Computed values

formula & case & theory & remark & electronic contribution to the mean static polarizability [Å^3] \\
\hline
gaseous Nb(SiH3)F4 & name: tetrafluoro(silyl)niobium & ωB97M-V without VV10//ωB97X-D3(BJ) & not checked against measurements & 11.2 \\